First-principles data

Task: estimate the HSE06 hybrid DFT result for CrFeCoGaC [Pmmm] (remark: doubtful).
Answer: volume 11.8 Å³/atom

Q: What does GGA-PBEsol give for Ag4La [I4/mmm, #139]?
A: The volume is 21.0 Å³/atom.

Q: What does LAK give for Al2In2AsSb3 [P3m1, #156]?
A: The volume is 32.1 Å³/atom.

Task: estimate the OFR2 result for FrNaCuPo2 [I-4m2].
Answer: volume 33.0 Å³/atom